DFT results

LDA run on ZrSe3 (zirconium triselenide) (space group P21/m, #11) finished: mean density of states in a window of roughly ±0.2 eV centred on EF = 0.120 states/eV per atom
PBEsol run on Pt2Mo-type VNi2 (space group Immm, #71), (010)-oriented surface, 5.3 Å slab finished: mean density of states in a window of roughly ±0.2 eV centred on EF = 1.712 states/eV per atom
PBEsol run on face-centered cubic ruthenium, (001)-oriented surface, 5.6 Å slab finished: mean density of states in a window of roughly ±0.2 eV centred on EF = 1.681 states/eV per atom
RPBE run on D022 TiAl3 (space group I4/mmm), (100) surface, 7.6 Å film finished: mean density of states in a window of roughly ±0.2 eV centred on EF = 0.735 states/eV per atom
PBE run on Be2Co4GaGe (space group R-3m), (11-20) surface, 5.8 Å film finished: mean density of states in a window of roughly ±0.2 eV centred on EF = 0.888 states/eV per atom
PBEsol run on W2CoB2 (space group Immm, #71), (100)-oriented surface, 9.5 Å slab finished: mean density of states in a window of roughly ±0.2 eV centred on EF = 0.468 states/eV per atom
PBEsol run on PtNiSi2 (space group Pmn21, #31), (100)-oriented surface, 3.5 Å slab finished: mean density of states in a window of roughly ±0.2 eV centred on EF = 0.621 states/eV per atom
PBEsol run on L11 NiCu, (10-10)-oriented surface, 5.0 Å slab finished: mean density of states in a window of roughly ±0.2 eV centred on EF = 1.154 states/eV per atom, spin polarization ratio near the Fermi energy = -57.36 %, maximum atom-resolved spin moment = 0.562 μB
PBEsol run on YP (space group Fm-3m) finished: mean density of states in a window of roughly ±0.2 eV centred on EF = 0.115 states/eV per atom
PBE run on HfZrCN (space group Pmn21) finished: mean density of states in a window of roughly ±0.2 eV centred on EF = 0.345 states/eV per atom, Voigt–Reuss–Hill shear modulus = 146.6 GPa, Young's modulus (Voigt–Reuss–Hill average) = 363.8 GPa
r²SCAN run on NbTiO4 (space group Cmmm, #65), (010)-oriented surface, 3.4 Å slab finished: mean density of states in a window of roughly ±0.2 eV centred on EF = 0.357 states/eV per atom
PBE run on K2HgAs (space group P63/mmc, #194) finished: mean density of states in a window of roughly ±0.2 eV centred on EF = 0.685 states/eV per atom